Calculated properties

Q: What does r²SCAN give for TlHoO2 (space group R-3m)?
A: The shear modulus is 43 GPa and the Young's modulus is 113 GPa.

Q: What does r2SCAN+rVV10 give for the (110) surface plane of Zn3(BO3)2 (space group P-1) (against: CdTe)?
A: The semilocal ionisation energy is 7.13 eV and the semilocal electron affinity is 3.66 eV.

Task: estimate the r2SCAN+rVV10 result for Nb2PdS6 (space group C2/m).
Answer: mean surface energy of the equilibrium shape 0.39 J/m², share of the equilibrium shape on its main form of face 59 %, flatness of the equilibrium shape 2.64, elongation of the equilibrium shape 1.95 and formation energy of a 5 nm particle -0.883 eV per atom

Task: estimate the r²SCAN result for Cu2Cr3IrSe8 (space group P4332).
Answer: bulk modulus 86 GPa

Task: estimate the r²SCAN result for YPb2Ge (space group Cmcm).
Answer: volume 27.4 Å³ per atom

Task: estimate the HSE06 result for Zn5Sn2Si3N10 (space group I-4).
Answer: calculated band gap 3.09 eV

Task: estimate the r²SCAN result for BaNd2Sc2O7 (space group P42/mnm).
Answer: formation energy -3.66 eV per atom

Task: estimate the r2SCAN+U+rVV10 result for the (0001) surface plane of Cr18Si5O33(CH3)5(BO3) (space group R3).
Answer: surface energy 0.05 J/m²

Q: What does r2SCAN+rVV10 give for Sc5SiSe4 (space group I4/m)?
A: The formation energy is -1.69 eV per atom.

Task: estimate the r2SCAN+rVV10 result for RuO2 (space group Pnma).
Answer: magnetic moment 0.00 μB per atom

Task: estimate the r2SCAN+D3 result for OsI3 (space group P63/mcm).
Answer: density 7.19 g/cm³ and states at Fermi level 0.84 per eV per atom

Q: What does r²SCAN give for Ag7ZnGa7TcTe4S12 (space group P1)?
A: The magnetic moment is 0.00 μB per atom.

Task: estimate the r²SCAN result for Ta7C8 (space group Fm-3m).
Answer: magnetic moment 0.00 μB per atom

Task: estimate the r²SCAN result for CoCuAl2 (space group Cmme).
Answer: volume 12.1 Å³ per atom

Q: What does r²SCAN give for the (111) surface plane of Li6MgO4 (space group Fd-3m) (remark: may be polar)?
A: The surface energy is 0.97 J/m².

Task: estimate the HSE06 result for CaInI3 (space group Pnma).
Answer: volume 41.4 Å³ per atom